First-principles data

According to one-shot HSE06 on r2SCAN+rVV10 orbitals and geometries, a freestanding Hf0.5Zr0.5O2 membrane with (001) faces and 6 cation layers, derived from the tetragonal P42/nmc polymorph (indexed on a 3.6 × 3.6 × 5.2 Å cell, Hf and Zr in alternate planes, at +3% biaxial strain, bare, held to its symmetry) (remark: not checked against measurements; keeps its phase only while its symmetry is held; the k-mesh can miss a band edge) has an ionization energy averaged over both surfaces of 7.97 eV, a depth of the conduction band minimum below the vacuum level, averaged over both faces of 2.88 eV and a calculated E_gap (counting any surface states) of 5.09 eV.

At the rev-vdW-DF2 level, Ru(cymene) adsorbed on Ru(0001) (cymene: p-cymene) (remark: this method missed its lab check) shows an energy of formation from Ru(s), CH4(g) and H2(g) of 7.50 eV.

According to optB88-vdW//r2SCAN+rVV10, bis(tert-butylimido)bis(dimethylamido)molybdenum adsorbed on a full inhibitor layer of acetic acid (bound by AcOH → C2H3O2* + ½ H2; 5.6 per nm²), less one molecule per cell, on clean TiN(100) (1.78 nm² cell) (remark: not checked against measurements) has a non-dissociative adsorption energy (negative if bound) of -1.39 eV.

At the LAK with a full core hole on r2SCAN geometries level, an O atom (neighbours Ga at 1.94 Å (which has 5 O), Zn at 1.96 Å (4 O), In at 2.21 Å (6 O), In at 2.25 Å (5 O); 2.45 Å from the defect) at an O vacancy (charge 0; the missing O was bonded to 3 In and 1 Zn; nearest metals In at 1.9 Å, In at 2.2 Å, Zn at 2.3 Å, In at 2.3 Å and Zn at 3.2 Å) in amorphous oxide with a metal composition of In:Ga:Zn = 4:2:3 (remark: such values missed their lab check; a learned potential made the glass; it may ionize in a larger cell) shows a shift in the O K-edge absorption threshold with respect to the same atom without the defect of -0.22 eV and an O K-edge XANES centroid shift (same atom, with defect minus without) of -0.01 eV.

At the r2SCAN+rVV10 level, scandium-doped AlN, rocksalt phase, doping level 8.33% of cation sites (stress-free, one quasi-random Al44Sc4N48 cell) shows an average QTAIM atomic charge of Al of 2.54 e, an average QTAIM atomic charge of Sc of 1.89 e and an average QTAIM atomic charge of N of -2.49 e.

At the r2SCAN level, antipolar orthorhombic (Pbca) HfO2 with Te on 3.12% of the cation sites (stress-free, one quasi-random Hf31TeO64 cell) (remark: not checked against measurements) shows an energy referenced to the polar Pca21 structure of -11.2 meV per formula unit.

According to r2SCAN, a Ga atom (bonded to 4 O; 3.44 Å from the defect) at interstitial H (charge +1; as a hydroxyl; nearest metals Zn at 2.6 Å, Zn at 2.6 Å, Zn at 2.7 Å, In at 2.9 Å and Ga at 3.1 Å) in a-InGaZnO4 model prepared by cooling at 270 K/ps (remark: such values missed their lab check; a learned potential made the glass) has a ⁷¹Ga quadrupole coupling constant (C_Q) of 30.1 MHz and a η_Q of 0.38.

According to HSE06 on r2SCAN+rVV10 geometries, a free-standing (100) film of 6 cation layers cut from polar orthorhombic (Pca21) ZrO2 (polar axis c, 1×2 cell, bare) (remark: this method missed its lab check; the k-mesh can miss a band edge) has an IP (bulk VBM, average of both sides) of 8.53 eV.

According to scalar-relativistic r2SCAN, the sodium–gold neutral-atom pair in isolation (lowest electronic state found, the interaction energy over the bare nuclei's repulsion) (remark: not checked against measurements) has an interatomic screening function at 1.2 Å separation of 0.00420, an interatomic screening function at 1.3 Å separation of 0.00292, an interatomic screening function at 1.4 Å separation of 0.00199, an interatomic screening function at 1.5 Å separation of 0.00132, an interatomic screening function at 1.6 Å separation of 0.000833 and an interatomic screening function at 1.8 Å separation of 0.000200.

According to r2SCAN+rVV10, the etch step (*Si)SiF3 + *Si-F → *Si + *Si + SiF4(g) (SiF4 leaving, with a neighbour's F; once the site has reacted with 2 F2) on Si(111) covered by 1 ML F (one per top Si atom) (1.15 nm² cell) (remark: an adsorbed atom starts beneath the surface) has a ΔE_ZPE for the activation barrier of -0.04 eV and a ZPE(separated products) − ZPE(reactants) of -0.05 eV.

According to r2SCAN-D4/SMD//B3LYP-D4, aqueous-phase Si–Cl scission of SiCl(OH)2-Cl by the HF2⁻ ion (3 further explicit waters, etchant at 1 mol/L, associative path) (remark: this method missed its lab check) has a ΔG of the reactant complex vs. separated reactants (25 °C) of -6.2 kJ mol⁻¹, a Gibbs free energy of the first transition state (Si-F bond formation) relative to the separated reactants at 25 °C of 26.2 kJ mol⁻¹, a G_rel of the intermediate (adduct, 25 °C, separated reactants as reference) of -22.5 kJ mol⁻¹, a G(TS2) − G(separated reactants) for the Si–Cl bond-breaking step at 25 °C of -18.3 kJ mol⁻¹ and a relative Gibbs energy of the post-reaction complex (25 °C, separated reactants as zero) of -81.8 kJ mol⁻¹.

According to r2SCAN, an O atom (bonded to 1 Ga and 3 Zn; 3.84 Å from the defect) at an O vacancy holding one H (charge +1; as H on metal; the missing O was bonded to 1 In, 1 Ga and 1 Zn; nearest metals Ga at 2.0 Å, Zn at 2.3 Å, In at 2.7 Å, Zn at 3.3 Å and Zn at 3.5 Å) in amorphous oxide with a metal composition of In:Ga:Zn = 1:3:6 (remark: not checked against measurements; a learned potential made the glass; includes a lasting rearrangement of the glass; without the cell's charged background, about 0.2 eV higher per unit of positive charge; with the core hole its sign may differ) has an O 1s BE shift (initial state only) vs. mean O BE of the defect-free film of 0.58 eV and a defect-induced initial-state shift in the O 1s binding energy of the same atom of 0.21 eV.

At the DD-RSH-CAM level, a lead-for-gallium substitution (Pb_{Ga}) in ZB GaAs (remark: a charge may not be stable; this method missed its lab check on levels) shows a zero-phonon line energy E_ZPL for capture of a hole by the defect with charge 0 of 1.40 eV, a Franck–Condon relaxation energy on hole trapping by the 0 charge state of 0.17 eV, a mean phonon energy ħω for hole capture at q = 0 of 27 meV, a lower-bound Huang-Rhys factor for capture of a hole by the defect with charge 0 of 6.2, a classical barrier for nonradiative hole capture in charge state 0 of 2.24 eV and a photoluminescence peak energy for radiative recombination of a valence-band hole with the defect in charge state 0 of 1.23 eV.

According to r2SCAN+rVV10, a metal-ferroelectric-metal stack of (001)-oriented P4mm KNbO3 and Al(001) electrodes at zero bias (16 cation planes thick, ending in NbO2 below and KO above, fcc Al strained to fit the film, abrupt single-domain model) (remark: not checked against measurements; an electrode reconstructed; sensitive to the k-mesh; carriers spilled into the film in r2SCAN+rVV10, so barriers and fields reflect a pinned band edge, not the interface) has a difference in average electron barrier height of the two interfaces (polarization up minus down) of -0.13 eV.

At the LDA level, cation–anion codoped Pca2₁ Hf0.5Zr0.5O2 (Ga on 6.25% of cation sites, F on 3.12% of anion sites) (stress-free, one quasi-random Hf15Zr15Ga2O62F2 cell, single domain, axis 1 the long one and 3 along the polarization as counted from fluorite) (remark: not checked against measurements) shows a stiffness matrix element C44 of 80 GPa, a stiffness matrix element C55 of 81 GPa and a stiffness matrix element C66 of 122 GPa.

At the ωB97M-V//r2SCAN+rVV10 level, the reaction O-H* + MoO2Cl2 → O-MoO2Cl* + HCl at a full inhibitor layer of pyridine (bound by pyridine → pyridine*; 2.1 per nm²) on amorphous SiO2 with 4.1 OH per nm² (1.45 nm² cell) (remark: not checked against measurements; one patch of a glass that a learned potential made; the slab has a lower form) shows a ΔE_TS (vs. separated reactants) of -0.06 eV, an activation barrier relative to the adsorbed state of 1.10 eV, an adsorbed-product state energy with respect to the isolated reactants of -0.14 eV and a ΔE_r for non-interacting reactants going to non-interacting products of -0.16 eV.

At the harmonic transition-state theory on rev-vdW-DF2 level, IrH(PF3)(a) → IrH(a) + PF3(a) on the iridium (111) surface (remark: this method missed its lab check on barriers; an earlier saddle may be higher) shows a log10(k_f/s⁻¹) at 200 °C of 5.1, a log10(k_f/s⁻¹) at 300 °C of 6.4, a log10(k_f/s⁻¹) at 400 °C of 7.3 and a log10(k_rev/s⁻¹) at 300 °C, per site at unit coverages of 6.5.

According to rev-vdW-DF2, the dissociation of SiH2OCH(CH2N(CH3)2)(CH3)* into SiHOCH(CH2N(CH3)2)(CH3)* and H* on Si-terminated NiSi2(111) (remark: this method missed its lab check) has a forward activation barrier from the adsorbed reactant of 0.98 eV.

At the r2SCAN+rVV10 level, a free-standing (100) film of 6 cation layers cut from α-PbO2-type (Pbcn) GeO2 (indexed on a 4.3 × 5.3 × 4.8 Å cell, bare) (remark: not checked against measurements) shows a ⟨M–O⟩ bond length of 2-coordinated surface O atoms of 1.79 Å, a mean net Bader charge of surface O coordinated to 2 metal atoms of -1.16 e, a ⟨M–O⟩ bond length of 3-coordinated surface O atoms of 1.89 Å and a mean net Bader charge of surface O coordinated to 3 metal atoms of -1.29 e.

At the r2SCAN+rVV10 level, the tetragonal (P42/nmc) phase of HfO2 doped with Y on 6.25% of cation sites, with 1.56% of the O sites vacant for charge compensation (clamped to the polar phase's (111) plane at 0% biaxial strain, in its own lowest orientation, one quasi-random Hf30Y2O63 cell) (remark: the tetragonal cell is distorted, and is tetragonal only on average) shows a Born effective charge Z* of Y (average) of 3.95 e, a Born effective charge Z* of Hf (average) of 5.21 e and a Born effective charge Z* of O (average) of -2.61 e.

According to LAK on r2SCAN geometries, an O atom (bonded to 2 In and 1 Ga at 1.81 to 2.24 Å) in indium gallium oxide (amorphous, 3 In per 1 Ga) (defect-free, quenched sample 2) (remark: such values missed their lab check; a learned potential made the glass) has a ¹⁷O NMR quadrupolar coupling parameter C_Q of 3.68 MHz.

At the r2SCAN level, an O atom (bonded to 1 In, 1 Ga and 1 Zn; 2.83 Å from the defect) at an O vacancy (charge 0; the missing O was bonded to 4 In; nearest metals In at 1.9 Å, In at 2.2 Å, In at 2.6 Å, In at 2.7 Å and Zn at 3.2 Å) in amorphous oxide with a metal composition of In:Ga:Zn = 2:1:1 (remark: not checked against measurements; a learned potential made the glass; with the core hole its sign may differ) shows an O 1s BE shift (initial state only) vs. mean O BE of the defect-free film of -0.12 eV and a defect-induced initial-state shift in the O 1s binding energy of the same atom of 0.32 eV.

According to RPBE//r2SCAN+rVV10, the removal of one surface atom as H2O(g) on initially clean α-MoO3(010) surface after adsorption of 1.5 HF molecules per nm² (1.29 nm² cell) (remark: not checked against measurements; an upper bound; the slab may be too thin) has a lowest removal energy found among the sites, with any ligands supplied by the surface of 1.10 eV.

At the RPBE on rescaled rev-vdW-DF2 geometries level, C in place of one Zr atom 4.3 Å below the Si-terminated ZrSi2(021) surface (axes c < a < b, C relaxes off the site) (remark: the same calculation in rev-vdW-DF2 missed its lab check on pure metals) shows a substitutional defect formation energy (μ_C from gaseous CH4 minus 2 H2, μ_Zr from bulk solid Zr) of 6.21 eV and a segregation energy relative to the equivalent site 4.6 Å below the surface (negative if this site is favored) of -0.43 eV.

At the r2SCAN+rVV10 level, initially clean cubic TaN(100) after adsorption of 1.3 F atoms per nm² (0.77 nm² cell) (remark: the starting surface has a lower form) shows a mean Bader charge of added F bonded to 1 Ta of -0.72 e and a d(F-Ta), mean for added F bonded to 1 Ta of 1.925 Å.

At the ωB97M-V/SMD//B3LYP-D4 level, the transition state in the aqueous cleavage of the Si-Cl bond of Si(SiH3)3-Cl (a cluster model of silicon after a halogen's etch) by water (helped by NH4⁺) (3 further explicit waters, etchant at 1 mol/L, direct path with no adduct; at this point: Si-O forms, Si-Cl breaks and H transfer) shows a Si-Cl WBO (bond to leaving group) of 0.30, a central Si atomic charge (IAO) of 0.35 e, an IAO partial charge of the leaving chlorine atom of -0.67 e and a Si-O Wiberg bond order (forming bond) of 0.45.

At the r2SCAN level, a freestanding NW (wire axis ∥ [110], D = 0.43 nm) of ZrN [Fm-3m, cubic] (4 atoms per repeat, as Zr2N2) (remark: magnetic here, unlike the bulk, perhaps spuriously) shows a smeared DOS at E_F (Fermi level inside the gap) of 0.000 states/(eV atom).

According to transition-state theory with Eckart tunneling on PW6B95-D3(BJ)//ωB97X-D3(BJ), the gas-phase ligand-exchange reaction WOCl4 + Si2H6 → WH(O)Cl3 + SiH3SiH2Cl (remark: not checked against measurements; part of the path wasn't followed, so the barrier may be higher) has a log10(k_∞/cm³ molecule⁻¹ s⁻¹) at 100 °C of -24.3, a log10(k_∞/cm³ molecule⁻¹ s⁻¹) at 200 °C of -22.3, a log10(k_∞/cm³ molecule⁻¹ s⁻¹) at 300 °C of -20.9 and a log10(k_∞/cm³ molecule⁻¹ s⁻¹) at 400 °C of -19.9.

According to r2SCAN + Boltzmann transport with electron-phonon scattering, zeta′-Au5Sn (remark: this method missed its lab check on Hall coefficients for a constant mean free path) has a low-field Hall coefficient R_0 for H ∥ a at T = 295 K of -1.13 ×10⁻¹⁰ m³/C, an ordinary weak-field Hall coefficient at 295 K with the field along the c axis (negative for electron-like carriers) of 0.043 ×10⁻¹⁰ m³/C, an orientationally averaged weak-field ordinary Hall coefficient at 295 K of -0.736 ×10⁻¹⁰ m³/C and a phonon-limited Hall mobility at 295 K from direction-averaged transport coefficients of 4.5 cm²/(V s).

At the LAK on r2SCAN geometries level, an In atom (bonded to 5 O; 3.94 Å from the defect) at an O vacancy (charge 0; the missing O was bonded to 1 In and 2 Ga; nearest metals In at 1.6 Å, Ga at 1.7 Å, Ga at 2.1 Å, Ga at 3.5 Å and Ga at 3.7 Å) in amorphous oxide with a metal composition of In:Ga:Zn = 1:2:1 (remark: such values missed their lab check, which had only other elements; a learned potential made the glass; the sign means little, as η is near 1) shows a C_Q (e²qQ/h) of ¹¹⁵In of 275 MHz.

According to r2SCAN-D4//ωB97X-D3(BJ), the gas-phase dissociative electron attachment e⁻ + C6HF5 → C6HF4 (SMILES Fc1[c]cc(F)c(F)c1F) + F⁻ (parent molecule: pentafluorobenzene) (remark: not checked against measurements) has a thermodynamic threshold (T = 0 K) of 1.88 eV.

According to r2SCAN on PBEsol geometries, random substitution of tantalum by silicon in Ta [Im-3m, cubic] (3.0 per 100 lattice sites) has a rough proportion of the projected density of states (PDOS) at the Fermi energy due to tantalum of 100 % and a rough proportion of the projected density of states (PDOS) at the Fermi energy due to silicon of 0.0 %.